Computed values

According to rVV10, the Al_Ge defect (next to 1 S) in orthorhombic ordered GeS₀.₅Te₀.₅ in Pmc2₁ (1/16 substitution) has an energy of substitution of -0.14 eV.
According to LDA, a (010) film of CaZr5N6 (about 15 Å thick ({110} on the underlying cubic axes)) has a N(E) within ~0.2 eV of EF of 0.317 states/eV per atom.
At the WC level, orthorhombic SrFe₂ZrO₆(110) surface in Pmn2₁ (8.8 Å thick film) (remark: not the ground state) shows a work function Φ of 3.40 eV.
At the HSE06 level, a neutral Sn vacancy (next to 4 Mg and 8 Sn) in MgSn2 in R32 (24-atom cell, Sn-rich) (remark: doubtful: it includes the strain energy of another functional's geometry) shows a defect formation energy of 0.18 eV.
According to AM05, a neutral Se vacancy (site 1 of 3) in NaPSe3 in P-1 (30-atom cell, from the pure elements) (remark: doubtful: it includes the strain energy of another functional's geometry) has a defect formation energy of 0.89 eV.
According to r2SCAN, the neutral V_Se defect (3-fold site) in tetragonal Ti₄MnSe₈ in I4̄m2 (relative to the pure elements, supercell of 26 atoms) (remark: doubtful) has a defect formation energy of 2.31 eV.
At the rMS-RPBEl level, the Cl_O defect in tetragonal CsCoC₄O₄ in I4̄ (1/16 substitution) shows a net spin magnetic moment per cell of 0.999 μB and a largest atomic spin magnetic moment of 0.336 μB.
According to HSE06, tetragonal WIr₅Al₄(101) surface in P4/mmm (11.4 Å thick film) has a work function Φ of 3.85 eV.
At the PBEsol level, the neutral Ta_Sn defect in tetragonal TaSn₂ in I4/mcm (24-atom simulation cell) shows a N(E) within ~0.4 eV of EF of 0.535 states/eV per atom.
At the PBEsol level, the Ni_Pt defect in C15 LaPt₂ in Fd3̄m (1/16 substitution) shows a N(E) within ~0.4 eV of EF of 0.510 states/eV per atom.
At the r2SCAN level, the (110) surface of Fe3Co2Pd in P4/mmm (5.8 Å film) (remark: doubtful) shows a DOS spin polarization near EF of -54.37 %.
At the LDA level, double perovskite strontium aluminum niobate shows a computed width of the largest electronic gap close to EF of 2.993 eV and a computed HOMO-LUMO energy gap ΔEHL of 2.993 eV.